Computed values

formula	space group	system	theory	remark	result
Al7BN8	Cm	tungsten replacing aluminum, ordered alloy, Wyckoff position 4b, coordinated by 4 N at an average distance of 1.90 Å	HSE06	the carriers may be the host's own; a charge may not be stable	lowest stable charge state -2 e
AuCd3	P63cm	after r2SCAN structural relaxation	r²SCAN + spin-orbit coupling	-	ρ₀λ product along a (constant mean free path approximation) 15.6 ×10⁻¹⁶ Ω m²; ρλ along the c axis at constant λ 20.0 ×10⁻¹⁶ Ω m²; ρ0λ from the directionally averaged conductivity in the constant-mean-free-path approximation 16.9 ×10⁻¹⁶ Ω m²
one Y atom on free-standing pristine monolayer 1T-HfSe2	-	-	HSE06+rVV10 on r²SCAN+rVV10 geometries	not checked against measurements; may not be converged; assumes that the spin changes freely	out-of-plane migration barrier through the layer from the landing site 2.74 eV
beta-silicon nitride	-	iridium replacing silicon	HSE06	a further charge may be stable	max. stable charge state q 1 e
hydroxylated monoclinic ZrO2 (-111) surface with a bridging OH density of 4.5 nm⁻²	-	bis(ethylcyclopentadienyl)ruthenium adsorbed on a full inhibitor layer of acetylacetone (enol) (bound by Hacac + OH* → C5H7O2* + H2O; 3.0 per nm²), less one molecule per cell,, surface cell area 1.33 nm²	r²SCAN+rVV10	not checked against measurements; the reference layer relaxed to a lower form	E_ads of the molecule (negative = bound) -0.91 eV
formation of the AlCl(OH)⁺/Cl⁻ ion pair in electron collisions with free AlCl2(OH) molecules	-	-	B2GP-PLYP-D3(BJ)//ωB97X-D3(BJ)	not checked against measurements	thermodynamic threshold energy at 0 K 8.98 eV
intermediate of the gas-phase ligand exchange Ir(EtCp)(chd) + AlH3 → IrH(chd) + AlH2(EtCp)	-	singlet, with both the old and the new bonds; chd: 1,3-cyclohexadiene	ωB97M-V//ωB97X-D3(BJ)	not checked against measurements	H − H(separated reactants) at 298 K -87.8 kJ/mol
180° domain wall on the (11-20) plane in wurtzite SiC	-	inversion domain wall, armchair type	LDA on r²SCAN+rVV10 geometries	not checked against measurements	DW energy 564.9 mJ/m²; Peierls energy barrier for one-step translation of the whole domain wall 561.4 mJ/m²